Compound, System, Method, Remark, Quadrupole coupling C_Q of ¹¹⁵In [MHz], Field-gradient asymmetry η
a-InGaZnO4 (cooling rate 270 K/ps), "In atom (bonded to 5 O; to 6 O without the defect; 2.53 Å from the defect) at an O vacancy holding two H (charge 0; as two H on metals; the missing O was bonded to 2 In and 2 Ga; nearest metals Ga at 1.8 Å, In at 2.1 Å, Ga at 2.4 Å, In at 2.5 Å and In at 3.6 Å)", r2SCAN, "such values missed their lab check, which had only other elements; a learned potential made the glass", -167, 0.24